We ran SevenNet-l3i5 (machine-learned potential) on RhCuTe4 (P2/m) (+1.6% uniaxial strain along [100]) and found that its ΔE vs. the undeformed cell is 0.747 meV atom⁻¹ and its σ (uniaxial, tension positive) is 0.591 GPa.
When YScAlN₃ (P3m1) (ε_[11̄00] = +0.8%, uniaxial) is calculated with r²SCAN, the ΔE vs. the undeformed cell is 0.561 meV atom⁻¹ and the σ (uniaxial, tension positive) is 2.103 GPa.